DFT results

Calculations on AsNa4P3Zn4 [#215] with SevenNet-0 (machine-learned potential) yield a volume of 20.0 Å3/atom.